DFT results

tetragonal BCuHgSe<sub>4</sub>Zn (I-4, no. 82), +1% uniaxial strain along [100]; LC-ωPBE; theoretical band gap 5.77 eV
orthorhombic Cl<sub>2</sub>O<sub>2</sub>Se (Fdd2, no. 43), at 2 GPa; DD-RSH-CAM; theoretical band gap 5.66 eV
AuSbO2 (R-3m), on the lattice of InSbO2; DFT-HSE06; theoretical band gap 0.00 eV
rhombohedral Bi<sub>2</sub>Ga<sub>7</sub>P<sub>2</sub>Sb<sub>3</sub> (R3m, no. 160), at 6 GPa; WC; theoretical band gap 0.00 eV
orthorhombic Ga<sub>3</sub>Ni<sub>3</sub>RuTi (Amm2, no. 38); DFT-r2SCAN; theoretical band gap 0.00 eV
Y2Ni4AlSi3 (P-4m2), +0.8% biaxial strain in the (001) plane; BEEF-vdW; theoretical band gap 0.00 eV
orthorhombic GeNa<sub>4</sub>Si<sub>3</sub> (Pmm2, no. 25); DFT-HSE06; theoretical band gap 0.00 eV
Kr (Im-3m), at 1 GPa; HSE06+D3; theoretical band gap 8.75 eV [observed: Kr (solid, Fm-3m) at ambient pressure: band gap = 11.7 eV (20 K, optical absorption)]
trigonal Hf<sub>4</sub>Se<sub>5</sub>Te<sub>5</sub>Ti (P3m1, no. 156), +1.5% uniaxial strain along [1-100], other dimensions held; r²SCAN+rVV10; theoretical band gap 0.00 eV
gamma-silicon nitride (Fd-3m, no. 227); DFT-r2SCAN; theoretical band gap 4.02 eV [observed: band gap = 4.8 eV (c (cubic))]
monoclinic C<sub>6</sub>H<sub>8</sub>N<sub>2</sub>O<sub>3</sub> (C2/c, no. 15), at 3 GPa; HSE06+D3(BJ); theoretical band gap 4.45 eV
Ba3EuTi4O10 (I4/mmm); HISS; theoretical band gap 0.00 eV